Calculated properties

| Formula | Symmetry | System | Theory | Remark | Theoretical energy band gap [eV] | measured |
|---|---|---|---|---|---|---|
| YNbSe₂Te₂ | P6̄m2 | at the lattice parameters of InNbSe₂Te₂ | rev-vdW-DF2 | - | 0.00 | - |
| TiTaAl4 | Imma | +2.4% biaxial strain in the (100) plane, other dimensions held | DFT (PBEsol) | - | 0.00 | - |
| O3-lithium cobaltate | - | - | DFT (PBEsol) | doubtful | 0.97 | - |
| Co-Pt-Ni compound CoPt$_{2}$Ni | R3m | - | rSCAN | - | 0.00 | - |
| MnCrS2Br2 | - | sheet | DFT (PBEsol) | - | 0.00 | - |
| Na$_{4}$AsI | I4/mmm | - | hybrid DFT (HSE06) | doubtful: the step to a band edge, which was taken from another method's bands, may not hold here | 0.00 | - |
| Sb | P6$_{3}$/mmc | - | rev-vdW-DF2 | - | 0.00 | Sb (amorphous): band gap = 0.1 eV |
| rock-salt KBr | Fm-3m | - | GW (G0W0@PBE) | - | 7.18 | band gap = 7.6 eV |
| PbSbAsO$_{6}$ | P312 | biaxially strained by -2.4% in the (0001) plane | hybrid DFT (HSE06) | - | 3.61 | - |
| GaAlSb2 | R3m | - | GW (G0W0@PBEsol) | - | 0.48 | - |
| LiH | Fm-3m | +0.8% uniaxial strain along [111] | GW (G0W0@LDA) | - | 4.63 | - |
| rhombohedral CsGeCl3 | R3m | +1.5% biaxial strain in the (0001) plane, other dimensions held | HSE06@PBE | - | 2.97 | - |
| Li-Pd-Cd compound Li$_{2}$PdCd | Fm$\bar{3}$m | - | PBEsol+SOC | - | 0.00 | - |
| Cu-Au-Sn compound Cu$_{2}$AuSn | F$\bar{4}$3m | - | SCAN | - | 0.00 | - |
| W3Mo5N8 | P-6m2 | -1.5% biaxial strain in the (0001) plane | DFT (PBEsol) | - | 0.00 | - |
| Sr3P4 | Fdd2 | +4.5% uniaxial strain along [001] | HSE06@PBE | - | 1.51 | - |
| spinel Sn$_{3}$N$_{4}$ | - | - | PBE+D3(BJ) | doubtful: the gap is so narrow that the bands may be crossed or inverted | 0.07 | band gap = 1.55 eV (γ, spinel) |
| YSb$_{2}$BN$_{4}$ | Cm | at p = 6 GPa | HSE06@PBE | - | 0.91 | - |
| Ta2Se5 | I4/mmm | - | DFT (PBEsol) | - | 0.00 | - |
| chromium cobalt arsenide CrCoAs$_{2}$ | Pmc2$_{1}$ | - | SCAN | - | 0.00 | - |
| ordered Zr$_{1.5}$Ti$_{0.5}$N | Pm | biaxially strained by +2.4% in the (010) plane | DFT (r2SCAN) | - | 0.00 | - |
| PdPt3S3Te | Pm | - | DFT (PBEsol) | doubtful: the gap is so narrow that the bands may be crossed or inverted | 0.02 | - |
| GaBAsP | R3m | uniaxial strain ε = -0.75% along [1$\bar{1}$00] | HSE06@PBE | - | 1.27 | - |
| anti-Ruddlesden-Popper Ca4Sb2O | I4/mmm | - | PBE0@PBE | - | 2.34 | - |